Computed values

| Formula | System | Theory | Remark | Result |
|---|---|---|---|---|
| bare Cu(111) | B atom (in BH2; bonded to 2 H, and to 3 Cu of the surface) of the adsorbed product of the step BH3 → BH2* + H*, coverage 1.14 per nm² | PBEsol ΔSCF on r2SCAN+rVV10 geometries | its lab check passed, but had no case like this; the product may have lower forms | B 1s core-level binding energy (CLBE, Fermi-level reference, aligned to one measured peak) 188.31 eV |
| SiO2 over Si3N4 | added B atom (bonded to 3 N at 1.46 to 1.50 Å; 6.6 Å into the amorphous Si3N4 from the interface) at a Si dangling bond (backed by three N) with B in place of the Si (charge -2; 6.6 Å into the amorphous Si3N4 from the interface) in a stack | r2SCAN ΔSCF on HSE06 geometries | atoms' shifts narrowly missed their lab check; one small model of the interface; its carriers may lie in a trap of the stack's own | B 1s core-level binding energy referenced to the a-Si3N4 VBM (calibrated against one experimental line) 189.30 eV |